{"formula": "acid hydrolysis of the Si–O bond in the SiO₂ cluster model Si(OH)₂F-OSiH₃ by aqueous H₃O⁺", "case": "6 further explicit waters, etchant at 1 mol/L, associative path", "xc": "ωB97M-V/SMD//B3LYP-D4", "remark": "this method missed its lab check; in ωB97M-V/SMD it lies below a neighboring minimum, so is no barrier from that side; probably too high, as the hydronium must stay beside the bond", "Gibbs energy of the second transition state relative to the separated reactants (H transfer, 25 °C) [kJ/mol]": 60.9, "Gibbs energy of the third transition state relative to the separated reactants (2 H transfers, 25 °C) [kJ/mol]": 63.9}
{"formula": "bare Ru(0001)", "case": "reaction C2H5O* → C2H5* + O* at a full inhibitor layer of ethanol (bound by EtOH → C2H5O* + ½ H2; 5.7 per nm²), 1.57 nm² cell", "xc": "r2SCAN+rVV10", "remark": "the reference surface relaxed to a lower form", "O-C distance at the transition state (a bond that the reaction breaks) [Å]": 1.95, "lower bound on the transition state's imaginary frequency [cm-1]": 526}
{"formula": "orthorhombic Hf0.5Zr0.5O2 between TiN(111) electrodes", "case": "Zr atom (bonded to 6 O at 2.13 to 2.42 Å; 2.5 Å into the orthorhombic Hf0.5Zr0.5O2 from the electrode's outer plane that the polarization points towards) in a stack", "xc": "LAK ΔSCF on r2SCAN geometries", "remark": "atoms' shifts narrowly missed their lab check; one small model of the interface; the stack's own moments are left out; a final state screened by an electron from the metal, up to 1 eV under the poorly screened one; the oxide's binding energies are probably too high", "difference of the Zr 3d binding energy from that of gaseous ZrF4 (the solid's counted from the Fermi level, and the gas's from the vacuum level) [eV]": -10.38}
{"formula": "Al₀.₆₇Sc₀.₃₃N (wurtzite), Ga content 25% of cation sites", "case": "stress-free, one quasi-random Al20Sc16Ga12N48 cell", "xc": "PBEsol", "remark": "the same calculation in r2SCAN+rVV10 missed its lab check", "optical permittivity perpendicular to c": 5.70, "optical permittivity along c": 5.98}
{"formula": "HfCp(NMe2)3 adsorbed on β-Si3N4(0001) with 6.0 OH and 6.0 NH per nm²", "case": "coverage 0.67 per nm², reacted: HfC11H24N3 (with H from the surface, on O)", "xc": "rev-vdW-DF2//r2SCAN+rVV10", "remark": "not checked against measurements; the surface is metastable, as it has a lower form; other products may be lower", "reactive adsorption energy from the gas (negative if exothermic) [eV]": -1.15}
{"formula": "Ge", "case": "point defect Ag(Ge), net spin 0 μB at charge +1 and 1 μB at charge 0", "xc": "DD-r2SCAN", "remark": "the spin is unsure; depends on the cell's size; such barriers missed their lab check, and real ones can be far lower", "Marcus capture barrier (electron capture at charge +1) [eV]": 2.24, "Marcus capture barrier (hole capture at charge 0) [eV]": 0.01}
{"formula": "reaction CpH* → (Cp)* + H* on Al-terminated θ-CuAl2(001)", "xc": "rev-vdW-DF2", "remark": "this method missed its lab check", "activation barrier from the adsorbed reactant [eV]": 1.07, "energy of the transition state relative to the gas-phase reactant [eV]": -0.45}
{"formula": "HNMe2 adsorbed on fluorinated anatase TiO2(101), with 5.2 terminal F and 5.2 bridging F per nm²", "case": "coverage 0.86 per nm², intact", "xc": "HSE06-D3//r2SCAN+rVV10", "remark": "not checked against measurements", "adsorption energy (negative if bound) [eV]": -0.75}
{"formula": "Fd-3m Ge_(1−x)Sb_x with x = 1.85% (8.1×10²⁰ substitutional Sb atoms per cm³)", "case": "periodic array of neutral dopants, at the undoped r2SCAN lattice, no spin-orbit coupling, conduction band edge taken at L", "xc": "r2SCAN", "remark": "not checked against measurements; the sampled k-points may miss some valleys", "Fermi level above the conduction band edge [eV]": 0.424}
{"formula": "the gas-phase dissociative electron attachment e⁻ + Te(OH)(OiPr) → Te(OH)⁻ + OiPr", "xc": "B2GP-PLYP-D3(BJ)//ωB97X-D3(BJ)", "remark": "not checked against measurements", "thermochemical threshold energy at 0 K [eV]": 0.75}
{"formula": "Mo(110) with half a monolayer of O adsorbed at three-fold hollows in a (2×1) pattern", "case": "C atom (in C6H15O3Si; bonded to 3 H and C; one of 3 alike) of reacted Si(OEt)4 (split into C6H15O3Si (on Mo and O) and C2H5O (on Mo)), coverage 0.89 per nm²", "xc": "r2SCAN+rVV10", "remark": "other products may be lower", "bond length C-H [Å]": 1.09, "bond length C-C [Å]": 1.51, "height above the adsorbate-free surface's top heavy atom [Å]": 4.0}
{"formula": "aqueous In–Sb oxidation reaction between H₂O₂ and the InCl₂(H₂O)–SbH₂ molecular cluster model of InSb", "case": "3 further explicit waters, etchant at 1 mol/L, multistep oxidation", "xc": "ωB97M-V/SMD//B3LYP-D4", "remark": "this method missed its lab check; probably too high, as this functional overestimates saddles with a long O-O bond; includes the metal's uptake of water; the metal may hold too few waters", "electronic energy of the first transition state relative to the separated reactants (Sb-O forms, O-O breaks and 3 H transfers) [kJ/mol]": 70.1}